Calculated properties

compound  symmetry  system  method  remark  result
ZnInGaO4 (indium gallium zinc oxide)  R3m, No. 160  Bi atom occupying an In lattice site (Bi_In)  r2SCAN with HSE06 band edges  a charge may not be stable  zero phonon line (electron capture at charge +2) 1.61 eV; relaxation energy (electron capture at charge +2) 0.91 eV; mean phonon energy (electron capture at charge +2) 61 meV; lower bound on the Huang Rhys factor (electron capture at charge +2) 14.8; classical barrier to nonradiative capture (electron capture at charge +2) 0.14 eV; emission width at 300 K (electron capture at charge +2) 0.61 eV
tetragonal lead titanate  P4mm, No. 99  As atom occupying a Ti lattice site (As_Ti)  r2SCAN with HSE06 band edges  this method missed its lab check on levels  zero phonon line (hole capture at charge -1) 1.58 eV; relaxation energy (hole capture at charge -1) 1.02 eV; mean phonon energy (hole capture at charge -1) 71 meV; lower bound on the Huang Rhys factor (hole capture at charge -1) 14.2; classical barrier to nonradiative capture (hole capture at charge -1) 0.08 eV
hexagonal La2O3  P-3m1  N on O's site, on the 1a site with 6 La + 6 O neighbours at a mean 2.94 Å  DD-RSH-CAM  this method missed its lab check on levels  zero phonon line (hole capture at charge -1) 3.16 eV; relaxation energy (hole capture at charge -1) 0.94 eV; mean phonon energy (hole capture at charge -1) 44 meV; lower bound on the Huang Rhys factor (hole capture at charge -1) 21.3; classical barrier to nonradiative capture (hole capture at charge -1) 1.30 eV; emission peak if radiative (hole capture at charge -1) 2.21 eV
CuAu-I AlGaAs2  -  Cu atom occupying a Ga lattice site (Cu_Ga), atomically ordered alloy  HSE  may be too deep; this method missed its lab check on levels  zero phonon line (electron capture at charge -1) 1.07 eV; relaxation energy (electron capture at charge -1) 0.13 eV; mean phonon energy (electron capture at charge -1) 32 meV; lower bound on the Huang Rhys factor (electron capture at charge -1) 4.2; classical barrier to nonradiative capture (electron capture at charge -1) 1.63 eV; emission peak if radiative (electron capture at charge -1) 0.93 eV
Al3YN4  Cm, No. 8  B atom occupying a N lattice site (B_N), chemically ordered alloy, host site 2a with 2 Al/2 Y coordination, d_avg = 1.99 Å  HSE  a charge may not be stable  zero phonon line (hole capture at charge +1) 2.36 eV; relaxation energy (hole capture at charge +1) 0.66 eV; mean phonon energy (hole capture at charge +1) 97 meV; lower bound on the Huang Rhys factor (hole capture at charge +1) 6.9; classical barrier to nonradiative capture (hole capture at charge +1) 1.08 eV; emission peak if radiative (hole capture at charge +1) 1.69 eV
cubic strontium titanate  Pm-3m, No. 221  Ni atom occupying a Sr lattice site (Ni_Sr)  DD-RSH-CAM  this method missed its lab check on levels  zero phonon line (electron capture at charge +1) 3.25 eV; relaxation energy (electron capture at charge +1) 1.18 eV; mean phonon energy (electron capture at charge +1) 69 meV; classical barrier to nonradiative capture (electron capture at charge +1) 0.90 eV; emission peak if radiative (electron capture at charge +1) 2.07 eV; emission width at 300 K (electron capture at charge +1) 0.72 eV
2H-molybdenum ditelluride  P63/mmc, No. 194  Re atom occupying a Mo lattice site (Re_Mo)  HSE  -  zero phonon line (hole capture at charge 0) 0.74 eV; relaxation energy (hole capture at charge 0) 0.24 eV; mean phonon energy (hole capture at charge 0) 15 meV; lower bound on the Huang Rhys factor (hole capture at charge 0) 15.3; classical barrier to nonradiative capture (hole capture at charge 0) 0.27 eV; emission peak if radiative (hole capture at charge 0) 0.50 eV
YAG (YAG)  -  Na interstitial (Na_i)  HSE  a lower state may be missing; the carriers may be the host's own; this method missed its lab check on levels  zero phonon line (hole capture at charge 0) 5.99 eV; relaxation energy (hole capture at charge 0) 1.07 eV; mean phonon energy (hole capture at charge 0) 61 meV; lower bound on the Huang Rhys factor (hole capture at charge 0) 17.6; classical barrier to nonradiative capture (hole capture at charge 0) 5.68 eV; emission peak if radiative (hole capture at charge 0) 4.92 eV
Al7InN8  Cm, No. 8  Ru interstitial (Ru_i), atomically ordered alloy  DD-RSH-CAM  a lower state may be missing; this method missed its lab check on levels  zero phonon line (hole capture at charge +1) 3.67 eV; relaxation energy (hole capture at charge +1) 1.19 eV; mean phonon energy (hole capture at charge +1) 63 meV; lower bound on the Huang Rhys factor (hole capture at charge +1) 18.9; classical barrier to nonradiative capture (hole capture at charge +1) 1.29 eV; emission peak if radiative (hole capture at charge +1) 2.48 eV
h-boron nitride  -  Sn atom occupying a B lattice site (Sn_B)  DD-RSH-CAM  this method missed its lab check on levels  zero phonon line (electron capture at charge +1) 3.53 eV; relaxation energy (electron capture at charge +1) 1.85 eV; mean phonon energy (electron capture at charge +1) 65 meV; lower bound on the Huang Rhys factor (electron capture at charge +1) 28.6; classical barrier to nonradiative capture (electron capture at charge +1) 0.38 eV; emission peak if radiative (electron capture at charge +1) 1.68 eV
monoclinic zirconia  -  Al interstitial (Al_i)  r2SCAN with HSE06 band edges + a polaron self-interaction correction  a lower state may be missing; a charge may not be stable  zero phonon line (hole capture at charge +2) 4.19 eV; relaxation energy (hole capture at charge +2) 0.92 eV; mean phonon energy (hole capture at charge +2) 75 meV; lower bound on the Huang Rhys factor (hole capture at charge +2) 12.4; classical barrier to nonradiative capture (hole capture at charge +2) 2.88 eV; emission width at 300 K (hole capture at charge +2) 0.65 eV
rutile SnO2  P42/mnm  Er on Sn's site  HSE  a lower state may be missing; not checked against measurements  zero phonon line (electron capture at charge 0) 2.36 eV; relaxation energy (electron capture at charge 0) 1.20 eV; mean phonon energy (electron capture at charge 0) 47 meV; lower bound on the Huang Rhys factor (electron capture at charge 0) 25.5; classical barrier to nonradiative capture (electron capture at charge 0) 0.28 eV; emission peak if radiative (electron capture at charge 0) 1.17 eV
o-hafnium oxide  Pca21, No. 29  Ba atom occupying a Hf lattice site (Ba_Hf)  r2SCAN with HSE06 band edges + a polaron self-interaction correction  a charge may not be stable  zero phonon line (electron capture at charge -1) 4.44 eV; relaxation energy (electron capture at charge -1) 1.28 eV; mean phonon energy (electron capture at charge -1) 68 meV; lower bound on the Huang Rhys factor (electron capture at charge -1) 18.9; classical barrier to nonradiative capture (electron capture at charge -1) 1.94 eV; emission width at 300 K (electron capture at charge -1) 0.75 eV
3R-MoS2  R3m  interstitial Co  DD-RSH-CAM  a lower state may be missing; this method missed its lab check on levels  zero phonon line (hole capture at charge +1) 0.92 eV; relaxation energy (hole capture at charge +1) 0.06 eV; emission peak if radiative (hole capture at charge +1) 0.86 eV; emission width at 300 K (hole capture at charge +1) 0.13 eV
Al7GaN8  Cm, No. 8  Co interstitial (Co_i), atomically ordered alloy  DD-RSH-CAM  a lower state may be missing; this method missed its lab check on levels  zero phonon line (electron capture at charge +2) 3.38 eV; relaxation energy (electron capture at charge +2) 0.85 eV; emission peak if radiative (electron capture at charge +2) 2.53 eV; emission width at 300 K (electron capture at charge +2) 0.64 eV
HfZrO4 (HZO)  P-1, No. 2  H atom occupying an O lattice site (H_O), ordered alloy, Wyckoff 2i, site environment 1 Hf + 2 Zr + 1 O, d_avg = 2.20 Å  HSE  the carriers may be the host's own; a charge may not be stable; this method missed its lab check on levels  zero phonon line (hole capture at charge 0) 5.12 eV; relaxation energy (hole capture at charge 0) 0.78 eV; mean phonon energy (hole capture at charge 0) 77 meV; lower bound on the Huang Rhys factor (hole capture at charge 0) 10.1; classical barrier to nonradiative capture (hole capture at charge 0) 6.05 eV; emission peak if radiative (hole capture at charge 0) 4.34 eV
3C-SiC  F-43m  Li on Si's site  r2SCAN with HSE06 band edges  -  zero phonon line (hole capture at charge -1) 1.41 eV; relaxation energy (hole capture at charge -1) 0.35 eV; mean phonon energy (hole capture at charge -1) 71 meV; lower bound on the Huang Rhys factor (hole capture at charge -1) 5.0; classical barrier to nonradiative capture (hole capture at charge -1) 0.79 eV; emission width at 300 K (hole capture at charge -1) 0.40 eV
rhombohedral Sb2Te3  R-3m  C on Sb's site  HSE  an unsure finite-size correction; a charge may not be stable; this method missed its lab check on levels  zero phonon line (hole capture at charge -1) 0.25 eV; relaxation energy (hole capture at charge -1) 0.09 eV
Ge4Se3S  P-1, No. 2  B atom occupying a S lattice site (B_S), atomically ordered alloy  DD-RSH-CAM  -  zero phonon line (hole capture at charge -2) 0.73 eV; relaxation energy (hole capture at charge -2) 0.16 eV; mean phonon energy (hole capture at charge -2) 27 meV; lower bound on the Huang Rhys factor (hole capture at charge -2) 6.0; classical barrier to nonradiative capture (hole capture at charge -2) 0.51 eV; emission peak if radiative (hole capture at charge -2) 0.57 eV
2H-tungsten diselenide  -  Au interstitial (Au_i)  HSE  a lower state may be missing; a charge may not be stable; this method missed its lab check on levels  zero phonon line (hole capture at charge 0) 1.21 eV; relaxation energy (hole capture at charge 0) 0.20 eV; emission peak if radiative (hole capture at charge 0) 1.01 eV; emission width at 300 K (hole capture at charge 0) 0.24 eV
α-gallium oxide  -  B atom occupying a Ga lattice site (B_Ga)  r2SCAN with HSE06 band edges + a polaron self-interaction correction  -  zero phonon line (electron capture at charge +1) 3.23 eV; relaxation energy (electron capture at charge +1) 1.17 eV; mean phonon energy (electron capture at charge +1) 56 meV; lower bound on the Huang Rhys factor (electron capture at charge +1) 21.1; classical barrier to nonradiative capture (electron capture at charge +1) 0.90 eV; emission width at 300 K (electron capture at charge +1) 0.68 eV
cubic boron phosphide  -  Mg atom occupying a B lattice site (Mg_B)  r2SCAN with HSE06 band edges  this method missed its lab check on levels  zero phonon line (electron capture at charge 0) 1.19 eV; relaxation energy (electron capture at charge 0) 0.11 eV; mean phonon energy (electron capture at charge 0) 83 meV; lower bound on the Huang Rhys factor (electron capture at charge 0) 1.4; classical barrier to nonradiative capture (electron capture at charge 0) 2.51 eV; emission width at 300 K (electron capture at charge 0) 0.24 eV
zinc-blende gallium antimonide  -  Mo atom occupying a Ga lattice site (Mo_Ga)  HSE  an unsure finite-size correction  zero phonon line (electron capture at charge +1) 0.63 eV; relaxation energy (electron capture at charge +1) 0.16 eV; mean phonon energy (electron capture at charge +1) 15 meV; lower bound on the Huang Rhys factor (electron capture at charge +1) 10.6; classical barrier to nonradiative capture (electron capture at charge +1) 0.36 eV; emission peak if radiative (electron capture at charge +1) 0.48 eV
Al7ScN8  Cm, No. 8  H atom occupying a N lattice site (H_N), ordered alloy, 4b site with 3 Al and 1 Sc nearest neighbors at an average distance of 1.91 Å  DD-RSH-CAM  a charge may not be stable  zero phonon line (hole capture at charge +1) 3.43 eV; relaxation energy (hole capture at charge +1) 1.35 eV; mean phonon energy (hole capture at charge +1) 72 meV; lower bound on the Huang Rhys factor (hole capture at charge +1) 18.6; classical barrier to nonradiative capture (hole capture at charge +1) 0.81 eV; emission peak if radiative (hole capture at charge +1) 2.08 eV